DFT results

Q: What does DFT-r2SCAN give for carbon at the magnesium position (C<sub>Mg</sub>) in rutile MgF<sub>2</sub> (space group P4<sub>2</sub>/mnm) (remark: the spin is unsure)?
A: The local moment on the C atom (charge -1, in its PAW sphere) is 0.44 μB and the local moment on the C atom (charge -2, in its PAW sphere) is 0.81 μB.